DFT results

crystal & space group & theory & Debye temperature from elastic constants [K] \\
\hline
ordered In0.8Ga0.2As & No. 44 & DFT-PBE & 246.9 \\
ordered CdSe0.5S0.5 & No. 8 & DFT-PBEsol & 196.7 \\
B3N2P & No. 156 & DFT-PBEsol & 1262 \\
L10 PdPt & - & EAM (force field) & 266.5 \\
aluminum zirconium oxide (Al2ZrO5) & No. 63 & rigid-ion Morse (force field) & 637.5 \\
cesium rubidium calcium arsenide (CsRb4Ca2As3) & No. 139 & PET-MAD-S 1.6+D3(BJ) (machine-learned potential) & 199.8 \\
ordered Nb3Al0.5In0.5 & No. 200 & MACE-MPA-0 (machine-learned potential) & 358.4 \\
Ga2AlAs2Sb & No. 119 & DFT-PBE & 306.2 \\
CuAu-ordered GaAs0.5P0.5 & No. 115 & DFT (LDA) & 387.6 \\
PbSbAsO6 & No. 149 & DFT-PBE & 367.5 \\
ZnSiN2 & R3m & DFT-PBEsol & 666.6 \\
In4Ga2P3Sb3 & C2 & PET-MAD-S 1.6 (machine-learned potential) & 257.8 \\